With PBEsol, we obtain for cleavage fracture on a (110) plane decorated with Pd_Fe substitutional defects in Fe (#229) (Pd areal density 4.55 nm⁻², i.e. 1 per 4 in-plane primitive cells, uncharged cell, interlayer spacing 1.97 Å at the cut) a traction (at a rigid opening of 0.25 Å) of 27.1 GPa, a traction (at a rigid opening of 0.45 Å) of 34.4 GPa, a traction (at a rigid opening of 0.55 Å) of 35.2 GPa, a traction (at a rigid opening of 0.65 Å) of 34.6 GPa, a traction (at a rigid opening of 0.9 Å) of 30.1 GPa and a traction (at a rigid opening of 1.4 Å) of 18.4 GPa.

Calculations on cleavage through a sheet of Ga on Co sites in the (0001) plane of Co (P63/mmc) (4.78 Ga per nm² or 1 per 4 primitive cells of the plane, neutral cell, cut between atomic planes 1.98 Å apart) with PBEsol yield a traction (at a rigid opening of 2.2 Å) of 5.10 GPa.

Calculations on cleavage fracture on a (111) plane decorated with Cu_Ag substitutional defects in Ag (#225) (Cu areal density 3.42 nm⁻², i.e. 1 per 4 in-plane primitive cells, uncharged cell, interlayer spacing 2.37 Å at the cut) with r2SCAN yield a traction (at a rigid opening of 0.25 Å) of 10.7 GPa, a traction (at a rigid opening of 0.45 Å) of 13.0 GPa, a traction (at a rigid opening of 0.51 Å) of 13.1 GPa, a traction (at a rigid opening of 0.65 Å) of 12.7 GPa, a traction (at a rigid opening of 0.9 Å) of 11.0 GPa and a traction (at a rigid opening of 1.4 Å) of 6.98 GPa.

With r2SCAN, we obtain for mode I cleavage on (110) in GaP (#216) (cleaved between atomic layers 1.93 Å apart, each surface terminated by both Ga and P) a traction (at a rigid opening of 1.4 Å) of 11.3 GPa, a traction (at a rigid opening of 1.9 Å) of 5.66 GPa, a traction (at a rigid opening of 2.6 Å) of 1.69 GPa and a traction (at a rigid opening of 3.6 Å) of 0.40 GPa.